Relaxed structures from a DFT study of an O vacancy near the interface of amorphous Al2O3 on amorphous SiO2

They can include metastable forms and reference structures, such as a clean host or a free molecule. Learned potentials proposed many of the starting structures, and made any amorphous part.

A reaction's end (Al52HO147Si35, charge +1), relaxed in r2SCAN:
235
Lattice="11 0 0 0 11 0 0 0 24.3453" pbc="T T T"
Al 2.385 8.466 0.045
Al 5.328 1.024 0.111
Al 2.478 2.939 0.132
O 2.869 6.376 0.19
Si 7.129 7.461 0.231
O 1.019 1.977 0.343
O 4.189 8.753 0.293
Si 8.9 5.208 0.419
O 4.052 2.185 0.49
Al 5.988 4.848 0.571
O 2.384 10.336 0.599
Al 0.871 0.242 0.771
Al 10.496 2.844 0.84
O 7.646 4.389 1.116
O 9.413 1.575 1.166
O 6.072 6.578 1.156
Al 9.85 7.812 1.232
O 8.091 8.362 1.226
Al 3.843 10.022 1.611
O 5.135 0.213 1.713
O 9.528 6.094 1.658
O 1.88 8.042 1.695
O 2.622 3.727 1.754
Al 2.376 6.351 1.924
O 5.426 4.136 2.058
Al 4.158 2.974 2.166
O 10.905 3.567 2.4
O 0.616 10.895 2.513
Al 8.495 1.298 2.567
O 10.516 8.567 2.606
Al 7.4 9.127 2.817
O 7.483 10.867 2.777
O 1.18 5.567 2.935
Al 5.431 6.808 2.899
O 5.781 8.503 2.912
Al 1.256 9.223 2.882
Al 7.122 4.138 2.987
Al 10.312 5.179 2.985
O 7.072 2.303 3.09
Al 5.915 0.889 3.248
Al 1.508 3.71 3.185
O 3.687 6.461 3.166
O 3.066 9.897 3.178
O 4.406 2.011 3.615
O 8.749 4.414 3.677
Al 0.31 0.906 3.928
O 1.651 2.021 3.883
O 6.36 5.643 3.915
O 9.585 1.375 3.966
O 8.369 8.398 4.071
O 10.164 6.287 4.33
Al 10.188 8.017 4.327
O 2.76 4.092 4.42
O 0.971 8.574 4.513
Al 3.857 10.304 4.685
O 5.54 10.853 4.669
Al 3.032 5.776 4.758
Al 3.146 2.357 4.977
Al 9.119 5.204 5.337
Al 9.394 2.374 5.418
O 10.87 3.299 5.42
O 0.233 10.917 5.455
O 2.982 0.551 5.597
O 3.552 8.816 5.611
O 4.399 5.725 5.814
Al 6.213 5.955 5.752
Al 7.873 8.231 5.784
O 7.997 6.405 6.013
Al 1.867 8.342 5.961
O 8.364 3.66 6.055
O 1.984 6.599 6.097
O 6.094 7.746 6.14
O 7.961 10.05 6.103
Al 6.491 0.045 6.215
O 9.827 8.362 6.175
Al 9.682 10.432 6.439
Al 1.584 0.162 6.582
O 6.538 1.683 6.604
O 9.47 1.237 6.749
O 3.515 2.976 6.677
O 10.294 5.481 6.717
Al 4.718 8.53 6.885
Al 10.969 3.925 7.025
O 6.092 4.612 7.024
Al 7.1 3.181 7.151
Al 4.327 4.559 7.254
O 1.673 9.519 7.344
O 5.585 10.008 7.252
Al 9.806 6.92 7.589
O 1.257 1.457 7.708
O 1.534 4.239 7.684
Al 1.825 5.953 7.796
Al 2.504 2.811 8.241
O 10.114 10.48 8.187
Al 10.493 1.313 8.332
O 3.52 5.877 8.324
O 10.12 3.11 8.381
O 0.458 6.97 8.441
O 8.761 8.12 8.517
O 3.981 8.753 8.522
O 8.709 5.692 8.744
O 7.346 3.292 8.961
O 4.231 3.619 8.976
Al 2.406 9.379 9.003
Al 5.693 9.613 8.988
Al 8.928 9.711 9.227
Al 8.968 4.046 9.339
O 7.31 10.383 9.327
Al 7.737 6.996 9.387
O 6.205 7.906 9.595
O 5.042 0.116 9.722
Al 5.812 3.632 9.831
O 1.915 2.726 9.936
O 2.409 10.85 9.967
Al 3.687 5.316 10.107
O 10.812 1.029 10.182
O 1.735 5.445 10.192
Al 0.665 6.871 10.215
O 1.87 8.21 10.307
O 5.598 5.273 10.391
Al 6.656 0.634 10.515
Al 1.561 1.236 10.8
O 9.498 9.863 10.85
O 8.274 1.225 10.941
O 9.758 4.161 10.896
O 5.898 2.391 11.116
O 7.764 6.746 11.128
O 3.975 6.856 11.095
Al 3.994 10.813 11.095
Si 9.635 0.413 11.213
Al 5.822 6.946 11.162
O 10.317 7.244 11.187
Al 1.503 3.95 11.276
Si 2.911 7.972 11.61
O 3.314 4.131 11.686
O 3.674 9.31 11.879
O 5.814 10.88 11.948
O 3.077 0.977 12.06
Si 9.043 7.059 12.127
O 0.927 2.362 12.186
O 7.569 3.976 12.258
Si 9.152 4.285 12.389
Si 6.425 2.936 12.606
O 0.905 4.932 12.635
O 10.168 0.622 12.73
O 5.961 7.741 12.742
O 2.001 7.365 12.786
O 9.236 5.751 13.057
O 8.548 8.227 13.152
Si 10.773 2.017 13.307
Si 3.698 3.999 13.275
O 9.712 3.199 13.414
O 5.303 3.834 13.358
Si 6.065 0.225 13.504
O 6.847 1.66 13.525
Si 1.668 5.965 13.569
Si 3.216 1.09 13.692
Si 7.033 8.411 13.7
O 3.092 2.672 14.012
O 3.103 5.301 14.047
O 4.628 0.479 14.191
O 6.828 9.962 14.158
O 2.1 0.185 14.421
O 0.173 1.788 14.849
O 0.749 6.376 14.821
O 6.917 7.622 15.188
Si 1.029 0.627 15.553
O 0.13 10.399 16.052
Si 0.051 6.514 16.237
O 10.392 7.972 16.448
O 9.844 5.454 16.516
Si 6.629 7.037 16.58
O 1.817 1.216 16.814
H 7.066 10.513 16.961
O 5.198 6.794 17.13
Si 10.654 9.374 17.2
O 1.132 6.239 17.394
O 7.757 6.619 17.555
O 8.559 1.457 17.702
O 1.507 3.635 17.7
O 3.162 8.127 17.827
Si 8.964 5.54 17.864
O 9.29 9.883 17.895
Si 8.057 10.92 17.972
Si 1.781 2.11 18.134
O 8.262 4.12 18.084
Si 1.733 5.092 18.34
Si 4.064 6.88 18.322
O 3.311 5.46 18.415
O 0.752 9.156 18.364
Si 8.158 2.652 18.733
O 3.22 1.999 18.872
Si 2.254 8.975 18.887
O 9.728 6.169 19.129
O 2.917 10.412 19.085
O 0.692 1.518 19.2
O 6.621 2.371 19.193
O 7.342 10.891 19.448
O 1 5.098 19.78
O 4.689 7.188 19.786
Si 3.374 0.733 19.881
O 9.128 2.54 20.016
Si 6.411 1.051 20.137
O 4.9 0.55 20.258
O 2.345 8.121 20.267
Si 10.649 5.737 20.418
Si 0.788 1.337 20.829
Si 3.662 7.542 21.035
O 2.356 0.987 21.14
O 9.704 4.742 21.266
O 10.789 0.225 21.405
Si 9.729 3.151 21.395
O 0.094 6.843 21.448
O 0.286 2.707 21.53
O 6.798 1.464 21.616
O 3.353 6.24 21.914
O 4.359 8.671 21.949
O 9.945 8.957 22.135
O 8.853 2.631 22.636
Si 0.075 7.912 22.647
Si 10.019 10.481 22.637
O 8.524 0.038 22.883
Si 7.763 1.459 22.901
O 1.581 8.442 22.886
O 2.489 4.099 23.235
Si 3.421 5.4 23.3
Si 5.063 9.192 23.29
O 5.148 10.767 23.303
O 6.465 8.393 23.475
O 4.959 4.955 23.578
O 8.038 6.295 23.866
O 10.797 10.485 24.034
O 10.59 7.407 24.099
O 6.846 1.782 24.182
O 10.037 4.252 24.239

A reaction's end (Al52HO147Si35, charge +1), relaxed in r2SCAN:
235
Lattice="11 0 0 0 11 0 0 0 24.3453" pbc="T T T"
Al 2.4 8.375 0.059
Al 5.333 0.98 0.151
Al 2.503 2.918 0.162
O 2.87 6.321 0.197
Si 7.124 7.396 0.249
O 1.065 1.95 0.395
Si 8.884 5.115 0.405
O 4.21 8.66 0.373
O 4.075 2.163 0.532
Al 5.983 4.803 0.59
O 2.412 10.248 0.608
Al 0.926 0.201 0.73
Al 10.513 2.777 0.843
O 7.634 4.323 1.134
O 9.433 1.499 1.155
O 6.059 6.528 1.173
Al 9.829 7.733 1.251
O 8.078 8.285 1.259
O 9.559 6 1.624
Al 3.861 9.953 1.647
O 5.133 0.171 1.749
O 1.853 7.96 1.698
O 2.634 3.731 1.776
Al 2.373 6.273 1.942
O 5.426 4.11 2.089
Al 4.158 2.956 2.209
O 10.908 3.528 2.389
O 0.616 10.836 2.471
Al 8.504 1.251 2.559
O 10.501 8.517 2.605
Al 7.388 9.085 2.836
O 7.488 10.825 2.781
Al 5.42 6.766 2.917
O 5.765 8.466 2.925
Al 1.25 9.162 2.876
Al 7.12 4.099 3.007
Al 10.308 5.126 3
O 1.173 5.519 2.975
O 7.079 2.26 3.087
Al 1.498 3.667 3.212
O 3.678 6.415 3.182
O 3.055 9.843 3.199
Al 5.921 0.853 3.27
O 4.416 1.983 3.645
O 8.749 4.364 3.689
Al 0.32 0.845 3.897
O 9.606 1.351 3.949
O 1.653 1.973 3.884
O 6.366 5.614 3.929
O 8.359 8.376 4.092
O 10.137 6.262 4.319
Al 10.178 7.989 4.34
O 2.758 4.048 4.44
O 0.964 8.532 4.517
Al 3.854 10.265 4.703
O 5.54 10.814 4.683
Al 3.016 5.74 4.782
Al 3.153 2.323 5.001
Al 9.413 2.377 5.388
O 10.874 3.337 5.39
Al 9.115 5.188 5.351
O 0.242 10.882 5.441
O 2.987 0.523 5.609
O 3.546 8.786 5.637
O 4.398 5.693 5.816
Al 6.211 5.936 5.765
Al 7.871 8.213 5.81
O 7.99 6.387 6.019
Al 1.855 8.315 5.976
O 8.371 3.641 6.06
O 1.98 6.573 6.122
O 7.963 10.039 6.112
Al 6.491 0.026 6.23
O 6.088 7.726 6.168
O 9.826 8.344 6.184
Al 9.685 10.427 6.434
Al 1.58 0.142 6.585
O 6.542 1.668 6.603
O 9.5 1.239 6.72
O 3.527 2.95 6.699
O 10.286 5.48 6.73
Al 4.714 8.512 6.915
Al 10.98 3.93 7.015
O 6.097 4.593 7.032
Al 7.107 3.162 7.155
Al 4.333 4.546 7.27
O 5.584 9.992 7.267
O 1.668 9.507 7.355
Al 9.801 6.914 7.614
O 1.258 1.45 7.702
O 1.547 4.231 7.683
Al 1.838 5.944 7.844
Al 2.508 2.799 8.25
O 10.104 10.486 8.182
Al 10.495 1.315 8.325
O 3.547 5.892 8.33
O 10.127 3.113 8.37
O 0.456 6.971 8.453
O 8.737 8.125 8.514
O 3.981 8.759 8.546
O 8.701 5.702 8.76
O 7.357 3.288 8.962
O 4.244 3.637 8.992
Al 2.408 9.389 9.016
Al 5.688 9.626 9.011
Al 8.91 9.72 9.22
Al 8.976 4.051 9.337
O 7.302 10.415 9.324
Al 7.722 7.005 9.413
O 6.206 7.939 9.65
O 5.032 0.138 9.727
Al 5.832 3.662 9.836
O 1.918 2.721 9.942
O 2.404 10.858 9.983
Al 3.722 5.34 10.12
O 10.808 1.04 10.18
O 1.758 5.455 10.161
Al 0.678 6.88 10.226
O 1.892 8.21 10.312
O 5.626 5.304 10.402
Al 6.648 0.666 10.517
Al 1.551 1.237 10.816
O 9.492 9.874 10.836
O 8.269 1.241 10.948
O 9.759 4.163 10.895
O 5.898 2.427 11.121
O 4.004 6.863 11.145
Al 3.999 10.834 11.114
Si 9.626 0.421 11.206
O 7.779 6.771 11.152
Al 5.859 6.983 11.247
O 10.33 7.263 11.184
Al 1.509 3.961 11.262
Si 2.93 7.985 11.621
O 3.306 4.148 11.695
O 3.696 9.321 11.884
O 5.797 10.93 11.952
O 3.05 0.963 12.096
Si 9.065 7.094 12.143
O 0.923 2.375 12.198
O 7.568 4.016 12.258
Si 9.154 4.311 12.389
Si 6.414 2.988 12.612
O 0.884 4.964 12.586
O 10.166 0.626 12.722
O 1.997 7.39 12.782
O 6.038 7.769 12.837
O 9.255 5.774 13.056
O 8.615 8.284 13.147
Si 10.756 2.024 13.303
Si 3.68 4.023 13.29
O 9.708 3.215 13.412
O 5.287 3.883 13.357
Si 6.079 0.27 13.505
O 6.832 1.718 13.532
Si 1.63 5.989 13.544
Si 3.221 1.098 13.723
Si 7.124 8.461 13.791
O 3.094 2.683 14.026
O 3.039 5.304 14.06
O 6.906 10.055 14.14
O 4.637 0.49 14.208
O 2.114 0.21 14.504
O 0.654 6.432 14.744
O 0.122 1.766 14.857
O 7.152 7.818 15.302
Si 1.032 0.683 15.604
Si 10.986 6.506 16.178
O 0.157 10.441 16.192
O 9.826 5.409 16.445
O 10.306 7.989 16.427
O 1.782 1.344 16.846
Si 6.991 7.856 16.883
Si 10.761 9.292 17.217
O 1.157 6.352 17.269
O 5.482 7.518 17.32
O 8.242 1.09 17.593
O 1.79 3.82 17.617
O 7.812 6.656 17.584
Si 8.893 5.46 17.776
O 3.233 8.41 17.935
Si 7.82 10.489 17.924
O 8.26 3.949 17.973
Si 1.882 2.303 18.118
Si 1.925 5.31 18.218
O 3.481 5.783 18.2
O 9.467 9.877 18.236
Si 4.261 7.209 18.314
O 0.722 8.98 18.441
Si 8.054 2.44 18.581
O 3.3 2.042 18.858
O 9.803 6.054 18.984
Si 2.223 9.03 19.019
H 9.834 10.099 19.121
O 0.738 1.876 19.21
O 6.546 2.183 19.157
O 2.534 10.572 19.246
O 7.154 10.617 19.41
O 1.195 5.278 19.677
Si 3.296 0.817 19.92
O 9.058 2.326 19.864
O 4.722 7.302 19.872
Si 6.305 0.862 20.09
O 4.786 0.373 20.194
Si 10.735 5.708 20.276
O 2.337 8.135 20.353
Si 0.772 1.408 20.782
O 10.919 0.054 21.046
O 9.799 4.622 21.002
Si 3.657 7.522 21.091
O 2.349 1.239 21.187
Si 9.553 3.079 21.239
O 10.998 6.785 21.413
O 6.673 1.189 21.587
O 0.002 2.492 21.688
O 3.363 6.177 21.911
O 4.293 8.626 22.07
O 9.974 8.975 22.053
O 8.453 2.863 22.391
Si 10.165 10.526 22.433
Si 0.03 7.864 22.613
O 8.752 0.257 22.673
Si 7.704 1.477 22.787
O 1.55 8.314 22.919
O 2.486 4.049 23.238
Si 3.423 5.348 23.303
Si 5.056 9.135 23.37
O 5.104 10.708 23.377
O 6.478 8.357 23.503
O 4.956 4.896 23.594
O 10.993 10.608 23.783
O 8.004 6.213 23.877
O 6.861 1.685 24.135
O 10.465 7.423 24.054
O 9.982 4.128 24.194

A reaction's end (Al52HO147Si35, charge +1), relaxed in r2SCAN:
235
Lattice="11 0 0 0 11 0 0 0 24.3453" pbc="T T T"
Al 2.389 8.405 0.04
Al 5.338 0.993 0.129
Al 2.496 2.914 0.138
O 2.87 6.335 0.183
Si 7.121 7.408 0.232
O 1.049 1.948 0.367
Si 8.889 5.137 0.399
O 4.199 8.681 0.355
O 4.069 2.161 0.51
Al 5.988 4.809 0.576
O 2.405 10.28 0.6
Al 0.908 0.208 0.757
Al 10.51 2.795 0.837
O 7.64 4.34 1.131
O 9.428 1.527 1.167
O 6.061 6.538 1.163
Al 9.841 7.753 1.223
O 8.082 8.302 1.235
O 9.549 6.024 1.627
Al 3.856 9.979 1.624
O 5.14 0.185 1.734
O 1.857 7.984 1.685
O 2.632 3.716 1.761
Al 2.377 6.299 1.921
O 5.428 4.11 2.074
Al 4.161 2.951 2.183
O 10.912 3.54 2.387
O 0.622 10.852 2.498
Al 8.504 1.262 2.565
O 10.507 8.523 2.592
Al 7.401 9.092 2.818
O 7.491 10.833 2.779
Al 5.428 6.775 2.9
O 5.782 8.47 2.927
Al 1.253 9.176 2.868
Al 7.125 4.107 2.993
Al 10.312 5.141 2.986
O 1.183 5.533 2.956
O 7.08 2.269 3.093
Al 1.508 3.679 3.192
O 3.684 6.429 3.166
O 3.064 9.854 3.184
Al 5.923 0.86 3.258
O 4.412 1.986 3.63
O 8.753 4.375 3.687
Al 0.319 0.863 3.913
O 1.653 1.989 3.885
O 6.366 5.619 3.92
O 9.6 1.352 3.962
O 8.371 8.384 4.081
O 10.152 6.265 4.319
Al 10.184 7.993 4.323
O 2.761 4.06 4.43
O 0.966 8.547 4.509
Al 3.858 10.278 4.687
O 5.543 10.826 4.678
Al 3.026 5.75 4.758
Al 3.153 2.333 4.987
Al 9.12 5.19 5.341
Al 9.407 2.373 5.401
O 10.876 3.313 5.409
O 0.241 10.891 5.452
O 2.989 0.53 5.602
O 3.552 8.799 5.625
O 4.4 5.7 5.808
Al 6.213 5.941 5.752
Al 7.875 8.217 5.793
O 7.995 6.391 6.011
Al 1.863 8.324 5.96
O 8.375 3.646 6.065
O 1.986 6.582 6.102
O 7.966 10.039 6.111
Al 6.495 0.032 6.221
O 6.094 7.731 6.163
O 9.83 8.344 6.181
Al 9.687 10.426 6.436
Al 1.587 0.146 6.583
O 6.542 1.671 6.608
O 9.49 1.235 6.737
O 3.527 2.957 6.692
O 10.292 5.479 6.724
Al 4.721 8.524 6.9
Al 10.975 3.926 7.021
O 6.098 4.601 7.028
Al 7.105 3.168 7.153
Al 4.336 4.55 7.256
O 1.675 9.506 7.35
O 5.59 10.002 7.267
Al 9.81 6.92 7.596
O 1.263 1.446 7.708
O 1.544 4.231 7.684
Al 1.84 5.946 7.807
Al 2.508 2.8 8.241
O 10.113 10.479 8.186
Al 10.498 1.311 8.326
O 3.541 5.885 8.322
O 10.13 3.11 8.383
O 0.466 6.964 8.444
O 8.753 8.12 8.519
O 3.99 8.757 8.538
O 8.7 5.694 8.749
O 7.352 3.284 8.964
O 4.244 3.633 8.991
Al 2.413 9.378 9.007
Al 5.694 9.619 9.004
Al 8.923 9.714 9.225
Al 8.97 4.047 9.335
O 7.31 10.395 9.334
Al 7.726 6.998 9.392
O 6.206 7.923 9.638
O 5.046 0.122 9.749
Al 5.828 3.64 9.841
O 1.929 2.712 9.939
O 2.413 10.841 9.988
Al 3.716 5.322 10.108
O 10.818 1.03 10.181
O 1.766 5.44 10.171
Al 0.692 6.863 10.213
O 1.897 8.201 10.307
O 5.629 5.286 10.403
Al 6.663 0.644 10.53
Al 1.562 1.229 10.812
O 9.497 9.868 10.846
O 8.28 1.236 10.944
O 9.739 4.176 10.899
O 5.908 2.407 11.136
O 4.003 6.85 11.135
O 7.78 6.771 11.139
Al 3.994 10.811 11.115
Si 9.637 0.418 11.209
Al 5.849 6.956 11.212
O 10.343 7.246 11.177
Al 1.525 3.945 11.265
Si 2.928 7.969 11.619
O 3.322 4.133 11.693
O 3.706 9.299 11.892
O 5.841 10.882 11.974
O 3.074 0.962 12.09
Si 9.072 7.08 12.116
O 0.934 2.36 12.194
O 7.571 4.003 12.293
Si 9.158 4.303 12.4
Si 6.422 2.965 12.626
O 0.886 4.944 12.582
O 10.165 0.627 12.727
O 1.992 7.371 12.775
O 6.03 7.732 12.83
O 9.229 5.78 13.066
O 8.61 8.282 13.126
Si 10.774 2.017 13.313
Si 3.688 4.015 13.289
O 9.73 3.217 13.418
O 5.295 3.86 13.371
Si 6.076 0.257 13.524
O 6.851 1.69 13.545
Si 1.629 5.97 13.544
Si 3.221 1.099 13.72
Si 7.116 8.48 13.712
O 3.094 2.682 14.023
O 3.052 5.303 14.048
O 4.639 0.493 14.211
O 6.852 10.004 14.207
O 2.122 0.208 14.484
O 0.642 6.384 14.736
O 0.146 1.763 14.858
H 7.715 6.892 15.244
O 7.226 7.734 15.299
Si 1.042 0.657 15.606
O 0.201 10.399 16.135
Si 10.969 6.513 16.169
O 9.745 5.46 16.413
O 10.322 7.99 16.367
O 1.786 1.327 16.848
Si 6.953 8.041 17.085
Si 10.676 9.322 17.206
O 1.121 6.302 17.26
O 5.429 7.527 17.267
O 8.182 1.158 17.581
O 1.789 3.79 17.645
O 7.768 6.713 17.563
Si 8.849 5.511 17.778
O 3.183 8.435 17.921
O 8.199 4.008 17.974
O 9.361 9.871 17.967
Si 7.924 10.553 17.988
Si 1.88 2.266 18.136
Si 1.899 5.288 18.226
O 3.445 5.797 18.196
Si 4.208 7.235 18.289
O 0.67 8.984 18.413
Si 8.013 2.493 18.587
O 3.312 2.003 18.848
O 9.781 6.096 18.963
Si 2.149 9.033 19.01
O 0.752 1.834 19.24
O 6.518 2.222 19.19
O 2.508 10.554 19.322
O 7.147 10.646 19.406
O 1.153 5.269 19.675
O 9.049 2.381 19.84
O 4.704 7.332 19.839
Si 3.295 0.808 19.944
Si 6.297 0.88 20.099
O 4.789 0.365 20.213
Si 10.703 5.74 20.263
O 2.302 8.103 20.326
Si 0.8 1.44 20.835
O 9.734 4.681 20.99
Si 3.636 7.535 21.065
O 2.391 1.306 21.214
Si 9.547 3.126 21.218
O 0.022 0.099 21.256
O 10.988 6.816 21.393
O 6.687 1.192 21.593
O 0.017 2.59 21.65
O 3.37 6.188 21.896
O 4.271 8.641 22.049
O 9.943 8.987 22.099
O 8.46 2.885 22.381
Si 10.16 10.522 22.525
Si 0.019 7.875 22.606
O 8.759 0.289 22.727
Si 7.712 1.504 22.79
O 1.537 8.344 22.905
O 2.483 4.063 23.231
Si 3.422 5.36 23.289
Si 5.046 9.143 23.345
O 5.112 10.715 23.362
O 6.462 8.356 23.483
O 4.954 4.905 23.586
O 8.001 6.223 23.865
O 10.889 10.502 23.945
O 10.486 7.374 24.044
O 6.853 1.728 24.131
O 9.988 4.149 24.195

A reaction's end (Al52HO147Si35, charge +1), relaxed in r2SCAN:
235
Lattice="11 0 0 0 11 0 0 0 24.3453" pbc="T T T"
Al 2.368 8.398 0.053
Al 5.327 0.979 0.154
Al 2.487 2.907 0.151
O 2.854 6.33 0.198
Si 7.105 7.41 0.242
O 1.036 1.942 0.361
Si 8.873 5.141 0.407
O 4.18 8.679 0.36
O 4.067 2.161 0.516
Al 5.967 4.817 0.591
O 2.388 10.274 0.597
Al 0.889 0.203 0.758
Al 10.5 2.798 0.839
O 9.409 1.528 1.146
O 7.621 4.339 1.127
O 6.043 6.543 1.17
Al 9.818 7.755 1.245
O 8.062 8.309 1.241
O 9.53 6.025 1.634
Al 3.834 9.967 1.643
O 5.118 0.17 1.746
O 1.841 7.984 1.696
O 2.615 3.705 1.769
Al 2.361 6.299 1.941
O 5.411 4.114 2.084
Al 4.148 2.954 2.198
O 10.898 3.531 2.389
O 0.607 10.847 2.495
Al 8.493 1.264 2.557
O 10.491 8.527 2.607
Al 7.379 9.094 2.834
O 7.479 10.835 2.774
Al 5.41 6.777 2.918
O 5.757 8.475 2.923
Al 1.236 9.171 2.888
Al 7.111 4.108 3.003
Al 10.297 5.135 2.992
O 1.161 5.524 2.952
O 7.067 2.269 3.085
Al 1.49 3.673 3.207
O 3.666 6.428 3.182
O 3.043 9.851 3.197
Al 5.912 0.859 3.267
O 4.406 1.984 3.636
O 8.74 4.373 3.682
Al 0.312 0.859 3.915
O 9.595 1.357 3.949
O 1.647 1.982 3.886
O 6.357 5.621 3.921
O 8.351 8.376 4.085
O 10.139 6.262 4.319
Al 10.17 7.989 4.339
O 2.752 4.058 4.431
O 0.958 8.528 4.521
Al 3.85 10.266 4.701
O 5.535 10.818 4.678
Al 3.015 5.745 4.785
Al 3.147 2.327 4.995
Al 9.114 5.188 5.348
Al 9.405 2.376 5.393
O 10.869 3.331 5.388
O 0.237 10.883 5.445
O 2.983 0.524 5.604
O 3.543 8.785 5.631
O 4.4 5.693 5.812
Al 6.211 5.937 5.761
Al 7.867 8.214 5.806
O 7.988 6.387 6.013
Al 1.853 8.311 5.979
O 8.368 3.643 6.054
O 1.981 6.571 6.128
O 7.96 10.04 6.106
Al 6.488 0.028 6.226
O 6.086 7.726 6.161
O 9.819 8.345 6.179
Al 9.681 10.426 6.434
Al 1.58 0.139 6.585
O 6.542 1.67 6.596
O 9.494 1.236 6.723
O 3.529 2.951 6.687
O 10.285 5.478 6.727
Al 4.712 8.511 6.909
Al 10.984 3.93 7.011
O 6.099 4.594 7.026
Al 7.108 3.164 7.152
Al 4.337 4.545 7.264
O 5.581 9.992 7.258
O 1.67 9.504 7.354
Al 9.804 6.911 7.615
O 1.26 1.45 7.696
O 1.552 4.23 7.674
Al 1.842 5.941 7.857
Al 2.513 2.797 8.24
O 10.11 10.482 8.179
Al 10.499 1.314 8.323
O 3.556 5.891 8.325
O 10.131 3.111 8.364
O 0.457 6.972 8.452
O 8.742 8.122 8.512
O 3.984 8.754 8.541
O 8.707 5.7 8.761
O 7.365 3.291 8.955
O 4.252 3.631 8.978
Al 2.412 9.385 9.015
Al 5.695 9.623 9.001
Al 8.918 9.716 9.219
Al 8.986 4.048 9.337
O 7.31 10.412 9.309
Al 7.729 7.002 9.413
O 6.212 7.938 9.642
O 5.042 0.136 9.715
Al 5.837 3.663 9.825
O 1.925 2.72 9.93
O 2.414 10.857 9.975
Al 3.729 5.342 10.115
O 1.762 5.457 10.141
O 10.822 1.035 10.172
Al 0.679 6.88 10.227
O 1.893 8.21 10.312
O 5.631 5.306 10.392
Al 6.661 0.666 10.501
Al 1.566 1.237 10.809
O 9.495 9.874 10.835
O 8.283 1.244 10.924
O 9.795 4.163 10.885
O 5.911 2.424 11.105
O 4.005 6.865 11.14
Al 4.013 10.832 11.103
Si 9.636 0.422 11.198
Al 1.518 3.957 11.247
O 7.78 6.77 11.153
Al 5.859 6.986 11.237
O 10.328 7.265 11.181
Si 2.932 7.987 11.622
O 3.323 4.15 11.669
O 3.699 9.325 11.879
O 5.819 10.925 11.939
O 3.082 0.981 12.072
Si 9.067 7.09 12.144
O 0.94 2.368 12.19
O 7.6 4.005 12.225
Si 9.185 4.305 12.38
Si 6.442 2.987 12.589
O 0.908 4.963 12.569
O 10.172 0.627 12.714
O 1.999 7.392 12.783
O 6.031 7.784 12.819
O 9.269 5.767 13.05
O 8.612 8.27 13.156
Si 10.778 2.016 13.302
O 5.317 3.89 13.327
Si 3.71 4.03 13.263
O 9.733 3.213 13.409
Si 6.103 0.276 13.488
O 6.863 1.72 13.511
Si 1.652 5.98 13.538
Si 3.249 1.113 13.7
Si 7.116 8.464 13.781
O 3.122 2.697 14.005
O 3.078 5.314 14.029
O 6.924 10.06 14.133
O 4.665 0.509 14.191
O 2.147 0.215 14.463
O 0.151 1.748 14.849
O 0.686 6.365 14.756
O 7.096 7.815 15.29
Si 1.058 0.641 15.578
O 0.226 10.377 16.117
Si 10.997 6.49 16.177
O 9.811 5.407 16.448
O 10.344 7.961 16.381
O 1.8 1.302 16.831
Si 6.9 7.822 16.864
Si 10.68 9.31 17.188
O 1.143 6.294 17.291
O 5.404 7.435 17.294
O 8.126 1.141 17.59
O 7.773 6.671 17.574
O 1.773 3.761 17.658
Si 8.875 5.493 17.767
Si 7.882 10.492 17.776
O 3.158 8.357 17.919
O 9.353 9.881 17.927
O 8.232 3.982 17.983
Si 1.884 2.233 18.119
Si 1.883 5.254 18.254
O 3.439 5.732 18.277
Si 4.193 7.175 18.318
O 0.653 9.002 18.426
Si 8.038 2.48 18.582
O 3.318 1.974 18.841
O 9.764 6.09 18.987
Si 2.139 8.99 18.998
O 0.763 1.776 19.224
O 6.522 2.234 19.182
O 2.566 10.499 19.293
O 7.281 10.709 19.532
O 1.124 5.221 19.698
Si 3.3 0.768 19.92
O 9.032 2.333 19.868
O 4.692 7.336 19.864
H 7.449 9.964 20.132
O 4.82 0.352 20.189
Si 6.268 0.998 20.17
Si 10.679 5.711 20.279
O 2.275 8.083 20.334
Si 0.81 1.412 20.821
O 9.696 4.649 20.994
Si 3.612 7.533 21.082
O 2.399 1.244 21.199
Si 9.565 3.092 21.231
O 10.992 0.097 21.254
O 10.97 6.771 21.426
O 0.058 2.591 21.62
O 6.637 1.287 21.658
O 3.354 6.19 21.917
O 4.252 8.655 22.05
O 9.941 8.966 22.076
O 8.53 2.817 22.433
Si 10.14 10.5 22.518
Si 0.008 7.854 22.616
O 8.683 0.197 22.665
Si 7.724 1.48 22.849
O 1.523 8.335 22.91
O 2.476 4.053 23.24
Si 3.408 5.355 23.307
Si 5.025 9.141 23.358
O 5.118 10.713 23.362
O 6.442 8.349 23.481
O 4.943 4.905 23.593
O 7.989 6.231 23.871
O 10.853 10.518 23.939
O 10.466 7.396 24.061
O 6.869 1.684 24.186
O 9.979 4.16 24.202
